- Rh2O3 (space group Pbcn), carriers: holes: HSE06 HSE06 hole effective mass along the lightest direction 1.70 m_0, m_h* in the heaviest direction (HSE06) 6.55 m_0, assured DOS mass m_d* for holes from HSE06 4.10 m_0, p-type Fermi surface complexity factor calculated with the HSE06 hybrid functional 4.1, assured HSE06 complexity factor for holes 2.0, smallest HSE06-calculated vertical energy distance from the hole band to the next band near the VB edge 0.01 eV
- HfNbWO10As (space group P2, no. 3), carriers: holes: HSE06 HSE06 hole effective mass along the lightest direction 0.21 m_0, assured DOS mass m_d* for holes from HSE06 3.52 m_0, p-type Fermi surface complexity factor calculated with the HSE06 hybrid functional 18.5, assured HSE06 complexity factor for holes 13.7, smallest HSE06-calculated vertical energy distance from the hole band to the next band near the VB edge 0.07 eV
- strontium lead oxide Sr3PbO4 (space group I-43m, no. 217), carriers: holes: HSE06 HSE06 hole effective mass along the lightest direction 0.27 m_0, m_h* in the heaviest direction (HSE06) 0.27 m_0, assured DOS mass m_d* for holes from HSE06 0.26 m_0, p-type Fermi surface complexity factor calculated with the HSE06 hybrid functional 0.9, assured HSE06 complexity factor for holes 0.9, smallest HSE06-calculated vertical energy distance from the hole band to the next band near the VB edge 1.66 eV
- ZnSiAs2 (space group I212121, no. 24), carriers: holes: HSE06 HSE06 hole effective mass along the lightest direction 0.36 m_0, m_h* in the heaviest direction (HSE06) 0.49 m_0, assured DOS mass m_d* for holes from HSE06 0.38 m_0, p-type Fermi surface complexity factor calculated with the HSE06 hybrid functional 0.9, assured HSE06 complexity factor for holes 0.9, smallest HSE06-calculated vertical energy distance from the hole band to the next band near the VB edge 0.05 eV